{"compound": "a-InGaZnO4 cooled at a rate of 3 × 10¹² K/s", "system": "Zn atom (bonded to 4 O; 3.87 Å from the defect) at an O vacancy (charge +2; the missing O was bonded to 1 In, 1 Ga and 2 Zn; nearest metals Zn at 2.1 Å, In at 2.2 Å, Zn at 2.3 Å, Ga at 2.6 Å and Ga at 3.6 Å)", "method": "r²SCAN", "remark": "such values missed their lab check; a learned potential made the glass; includes a lasting rearrangement of the glass", "⁶⁷Zn C_Q [MHz]": -20.1, "EFG asymmetry parameter η": 0.68}